strontium vanadium oxide SrV₄O₁₀ (space group P1̄, No. 2), gap: own, wavelength: 633, thickness: 200; r2SCAN+U; calculated optical absorption edge minus bandgap 0.03 eV; calculated Kane parameter Ep for the transition across the lowest direct bandgap 0.15 eV; n(633 nm) 2.15; double refraction for 633 nm light 0.610
Ag₂HgSnSeS₃ (space group Cm, No. 8); HSE; calculated lowest direct bandgap 0.81 eV
lead zirconium oxide PbZr₂O₆ (space group P3̄1m, No. 162); HSE; optical birefringence at a wavelength of 193 nm based on the HSE06 electronic structure 0.429; 193 nm refractive index calculated with the HSE06 hybrid functional 2.49
otavite (cadmium carbonate) (space group R3̄c, No. 167); r²SCAN; r2SCAN-BTE κl ∥ a at 300 K 4.48 W/m-K; lattice thermal conductivity along the b axis at 300 K (BTE, r2SCAN) 4.48 W/m-K; c-axis κ_lat at 300 K from first-principles Boltzmann transport (r²SCAN) 4.10 W/m-K; Λ50 at 300 K (phonon BTE, r2SCAN) 16.1 nm; κL (avg., isotopically pure, 300 K, r2SCAN-BTE) 4.40 W/m-K; 4-phonon to total scattering rate ratio for heat-carrying modes (phonon BTE, r2SCAN, 300 K) 16.2 %
copper zinc gallium selenide CuZnGaSe₃ (space group Cm, No. 8); HSE06 with spin-orbit coupling where it matters, at 300 K; density of states effective mass for electrons mde with the HSE06 hybrid functional 0.12 m0
SrAl₂O(BO₃)₂ (space group R3̄c, No. 167); r²SCAN; r2SCAN-BTE κl ∥ a at 300 K 2.37 W/m-K; lattice thermal conductivity along the b axis at 300 K (BTE, r2SCAN) 2.37 W/m-K; c-axis κ_lat at 300 K from first-principles Boltzmann transport (r²SCAN) 1.79 W/m-K; Λ50 at 300 K (phonon BTE, r2SCAN) 2.6 nm; κL (avg., isotopically pure, 300 K, r2SCAN-BTE) 2.19 W/m-K; 4-phonon to total scattering rate ratio for heat-carrying modes (phonon BTE, r2SCAN, 300 K) 36.4 %
PrAuTe2 (space group Pbcm); r2SCAN+rVV10; E_form -1.11 eV atom⁻¹
Pd9Te4 (space group P21/c); r²SCAN; avg. imaginary dielectric constant from band-to-band transitions (800–2500 nm) 50.5; volume-normalized absorption cross-section of a small spherical particle in water, averaged over λ = 700–1350 nm 4.5 μm² per μm³; volume-normalized absorption cross-section of a small spherical particle in water, averaged over λ = 400–700 nm 20.7 μm² per μm³
ZrWTc₂ intermetallic (space group Fm3̄m, No. 225); r²SCAN; E_form -0.31 eV atom⁻¹
silver platinum oxide AgPtO₂ (space group P2/m, No. 10); HSE (remark: with spin-orbit coupling); formation energy ΔEcp relative to the most competing phases 38 meV per atom
Sr₂Fe₃O₃Se₂ (space group Pbam, No. 55); HSE; calculated lowest direct bandgap 3.22 eV; calculated E_gap with SO coupling 3.22 eV
lanthanum manganese nitride LaMnN₂ (space group Pmmn, No. 59); HSE; calculated Eg 1.15 eV
Mg₂SeS (space group P4̄m2, No. 115), temperature: 300; GGA-PBEsol; largest principal value of the PBEsol BTE lattice thermal conductivity tensor at 300 K 16.10 W/m-K; average κL at 300 K without isotope scattering (PBEsol, phonon BTE) 15.84 W/m-K; relative contribution of four-phonon processes to the scattering of heat-carrying modes at 300 K, from the Boltzmann transport equation with the PBEsol functional 13.1 %; Λ50 (PBEsol phonon BTE, 300 K) 81.2 nm; lattice thermal conductivity along the a axis at 300 K from the Boltzmann transport equation with the PBEsol functional 16.10 W/m-K; PBEsol phonon thermal conductivity in the b direction at 300 K from Boltzmann transport theory 16.10 W/m-K
silver indium tin selenide AgInSnSe₄ (space group I4̄, No. 82); AMSET without the carriers' screening of phonons (r2SCAN's bands fitted to HSE06's, with spin-orbit coupling); relative contribution of polar optical phonons to electron scattering in the pure crystal at 900 K 95 %; ratio of the maximum n-type power factor along the best axis to the worst-axis power factor at the same carrier concentration (AMSET, 900 K) 1.4; maximum n-type power factor along the best axis at 900 K (AMSET) 6.2 μW/(cm K²); electron conductivity σn at 900 K (10¹⁹ electrons/cm³, AMSET) 111 S/cm; μe (n = 10¹⁹ cm⁻³, 900 K, AMSET) 69 cm2/V·s
Sb₄TeS₂ (space group R3̄m, No. 166); r2SCAN+D4; rigidity modulus 19 GPa; E 49 GPa
Sr(SH)I (space group Pnma, No. 62); HSE06+D3; mean atomic volume 24.8 Å³/atom
InGaSeS (space group P-3m1); r2SCAN+rVV10; bulk modulus B0 32 GPa
TaW5 (space group Cmmm); Eliashberg theory (on r2SCAN's linear response, with PBEsol's spin-orbit correction); Sommerfeld coefficient γ (r2SCAN, SOC-corrected where applicable) 5.90 mJ/(mol K²); anisotropic Eliashberg Tc (r2SCAN, with any spin-orbit correction) 0.0 K; dimensionless e-ph coupling constant 0.19; isotropic Eliashberg Tc (r2SCAN, SOC-corrected where applicable) 0.0 K; λ⟨ω²⟩ (r2SCAN, with any SOC correction) 77 meV²; Allen-Dynes logarithmic average frequency ωln (r2SCAN, any SOC correction included) 18.4 meV
sodium strontium arsenide NaSrAs (space group P6̄2m, No. 189); r2SCAN+rVV10; E_form -1.07 eV atom⁻¹
Mg2Zn3SeS4 (space group Cmc21); TASK; calculated min. direct gap minus Eg (TASK mGGA) 0.00 eV
Ti₂GeC MAX phase; r²SCAN; ρph(300 K) along the best-conducting direction (r2SCAN) 16.98 μΩ·cm; resistivity ratio of the least conductive to the most conductive direction at the r2SCAN level 1.35; phonon-limited resistivity at 77 K from the Ziman formula (r2SCAN) 2.38 μΩ·cm; temperature coefficient of the phonon-limited resistivity at 300 K in r2SCAN 0.401 % per K; electron transport lifetime τtr at 300 K (Drude model, r2SCAN) 12.0 fs; unscreened plasma frequency ωp from the r²SCAN functional 4.69 eV
K2TiO3 (space group Cmcm); r2SCAN+U; E_form -2.65 eV atom⁻¹; vs experiment: formation enthalpy -1610 kJ/mol, or -2.781 eV/atom
PtSbTe (space group P2₁3, No. 198); the bands' velocities (r2SCAN, with PBEsol's spin-orbit correction); Drude plasma energy at the r2SCAN level, with any correction for the spin-orbit interaction 3.84 eV
Ag₃GeTe₄ (space group Pm3̄m, No. 221), (111) facet; r2SCAN+rVV10; surface energy σ 0.60 J/m²